First-principles data

Formula & Space group & Method & Computed band gap [eV] \\
\hline
orthorhombic K₂Ba₂GaGe₂ & Cmcm & DFT (r2SCAN) & 0.00 \\
β-LiUO₂(AsO₄) & - & DD-r2SCANH with spin-orbit coupling & 6.11 \\
tetragonal SrInO₂(NO₂) & P4bm & DFT (r2SCAN) & 1.26 \\
Cu2GaGe & P21/m & DFT (r2SCAN) & 0.00 \\
Bi2CrSbS6 & P21/c & r2SCAN+rVV10 & 0.82 \\
aragonite CaCO₃ & Pnma & hybrid DFT (HSE06) & 6.22 \\
Sr3LaWN5 & P21 & DFT (r2SCAN) & 1.12 \\
monoclinic Sr₂NbMoO₆ & P2₁/c & hybrid DFT (HSE06) & 1.23 \\
tetragonal KIrO₄ & I4₁/amd & hybrid DFT (HSE06) & 2.03 \\
monoclinic Cs₅Li₃Al₆TiF₃₀ & Cm & GW (G0W0 from r2SCAN) & 6.39 \\
monoclinic K₃CuSb₂ & P2₁ & DFT (r2SCAN) & 0.99 \\
orthorhombic CsCuFe₂Se₄ & Pma2 & hybrid DFT (HSE06) & 1.51 \\